Simulation summary

Crystal & Space group & System & Functional & Remark & Result & lab value \\
\hline
monoclinic C2 N2 Ni1 S1 Se1 & Cm & - & BEEF-vdW & - & largest on-site spin moment 1.315 μ_B; mixing energy relative to NiC2N2S2 and NiC2N2Se2 in the C2/m structure 1.424 meV/atom & - \\
trigonal Ga2 Mn1 Ni3(11-20) & P-3m1 & 8.1-Å-thick slab & hybrid DFT (HSE06) & - & net magnetization 0.97 μB per atom & - \\
orthorhombic Se1 Zn1(100) & Pmmn & 8.0-Å-thick slab & DFT (r2SCAN) & - & specific surface energy 0.37 J m⁻² & Se1 Zn1 (F-43m): surface energy = 0.6 J/m² ((110) face, fracture energy, fracture experiments) \\
Cd5ZnS5Se & R3 & Te substituting for S (site 3 of 3), 1 in 10 & DFT (PBEsol) & - & energy of substitution 0.82 eV & - \\
tetragonal Cl2 F1 Rb1 & P4/mmm & - & DFT (r2SCAN) & - & electron band mass 0.55 m₀ & - \\
1T-Li2NiO2(0001) & - & 9.9-Å-thick slab & DFT (PBEsol) & - & specific surface energy 0.43 J m⁻² & - \\
orthorhombic Al1 Ca2 Ga1 & Cmcm & substitutional Zn impurity at the Al site, substitution level 1/8 & DFT (PBEsol) & - & energy of substitution 0.12 eV & - \\
tetragonal Hf1 Mg1 Sc14 & P4/mmm & - & DFT (r2SCAN) & - & average DOS within approximately ±0.4 eV of the Fermi level 1.607 states/eV per atom & - \\
Nb3TeI7 & P3m1 & sheet, 1 layer & rVV10 & doubtful & electron band mass 1.63 m₀ & - \\
tetragonal Mg1 Ni1 Si1 & I4/mmm & - & DFT (LDA) & - & average DOS within approximately ±0.4 eV of the Fermi level 0.500 states/eV per atom & - \\
RhCuAl2 & Fm-3m & Si substituting for Al, 1 in 16 & DFT (PBEsol) & - & energy of substitution 0.57 eV & - \\
hexagonal S3 Se1 Zn4 & P6_3mc & substitutional P impurity at the Se site, substitution level 1/6 & hybrid DFT (HSE06) & - & computed width of the largest electronic gap close to EF 2.364 eV; computed energy separation between the highest filled and lowest empty states 0.000 eV & - \\
RhAsTe & P213 & - & hybrid DFT (HSE06) & - & computed lowest direct bandgap 1.352 eV & - \\
tetragonal Co1 Ni2 Pt1(100) & I-4m2 & 5.4-Å-thick slab & hybrid DFT (HSE06) & doubtful: it includes the strain energy of another functional's geometry & specific surface energy 1.72 J m⁻² & - \\
orthorhombic Cd4 Hg1 Se1 Te4(100) & Imm2 & 9.1-Å-thick slab & r²SCAN+SOC & doubtful: it includes the strain energy of another functional's geometry & specific surface energy 0.24 J m⁻² & - \\
Mg3Ga & - & (111) film, about 12 Å thick, with In for the outermost Ga & hybrid DFT (HSE06) & - & workfunction 3.76 eV & - \\